* InGaZnO4 (amorphous), O atom (bonded to 1 Ga and 3 Zn; 3.35 Å from the defect) at an O vacancy (charge +2; the missing O was bonded to 3 In and 1 Zn; nearest metals In at 2.2 Å, In at 2.4 Å, Zn at 2.5 Å, In at 2.5 Å and Zn at 3.1 Å): HSE06 on r2SCAN geometries (remark: such values missed their lab check; a learned potential made the glass) C_Q(¹⁷O) -2.56 MHz